Computed values

At the r2SCAN level, the point defect Ga_Mn in a sheet of CaMnCl4 (1/6 substitution) shows an electron affinity χ of 5.11 eV.